β-Si3N4 (0001) with surface densities of 6.0 nm⁻² for OH and 6.0 nm⁻² for NH, Cl atom (bonded to Al; accepting an H bond from O; one of 3 alike) of intact adsorbed AlCl3, θ = 0.67 nm⁻² by r2SCAN+rVV10 (remark: the surface is metastable, as it has a lower form; a bond of the surface opens) => Cl–Al bond length 2.15 Å, length of the hydrogen bond accepted from oxygen, measured between H and the acceptor 2.28 Å, Δz above the uppermost heavy atom of the adsorbate-free surface 2.2 Å
(0001) face of hexagonal-phase La2O3 after hydroxylation, with OH at an areal density of 10.0 nm⁻², Cl atom (in CH3AlCl; bonded to Al, and to La of the surface; accepting 2 H bonds from O) of the adsorbed product of the step O-H* + AlMe2Cl → O-AlMeCl* + CH4, θ = 0.83 nm⁻² by r2SCAN+rVV10 (remark: one of several forms of this termination; the surface is metastable, as it has a lower form; the product may have lower forms) => Cl–Al bond length 2.21 Å, length of the Cl-La bond to the substrate 3.47 Å, shortest HB length r_HB (H to acceptor, accepted from O–H) 2.32 Å, Δz above the uppermost heavy atom of the adsorbate-free surface 1.7 Å
hydroxylated (1-102)-oriented α-Al2O3 slab with 4.1 singly coordinated and 4.1 bridging OH groups per nm², Cl atom (bonded to Al of the surface; accepting 2 H bonds from O) of reacted SiCl4 (split into Cl3Si (on O) and Cl (on Al)), θ = 0.82 nm⁻² by r2SCAN+rVV10 (remark: other products may be lower) => length of the Cl-Al bond to the substrate 2.34 Å, shortest HB length r_HB (H to acceptor, accepted from O–H) 1.73 Å, Δz above the uppermost heavy atom of the adsorbate-free surface 0.6 Å